According to LDA, Cu6FeGeS8 (space group F-43m) (under 10 GPa) has a density of states within about 0.4 eV of the Fermi level of 0.533 states/eV per atom and a spin polarisation near the Fermi level of 1.42 %.

According to WC, a sheet of Hf3S4Se2 (remark: doubtful) has an ionization potential of 5.9 eV.

At the PBEsol level, MoGeSi (space group P4/mmm) ((001) biaxial strain, ε = +0.75%) shows a strain normal to the (001) plane of -0.308 %.

According to PBE, KLaZr2O6 (space group Amm2) has a volume of 15 Å³ per atom.

At the HSE06@PBE level, Ba2AlTaO6 (space group P4/mmm) shows a calculated smallest direct gap of 3.107 eV.

According to HSE06@PBE, Al2SbAs (space group R3m) ((0001) in-plane biaxial strain of -2.4%, no out-of-plane cell relaxation) has a calculated smallest direct gap of 1.147 eV.

At the PBE level, W4Re (space group R-3m) shows a volume of 16 Å³ per atom.

At the PBEsol level, Ge2BiSb3Te8 (space group Pm) (-2.4% biaxial strain in the (001) plane) (remark: doubtful: the gap is so narrow that the bands may be crossed or inverted) shows a calculated band gap of 0.1 eV.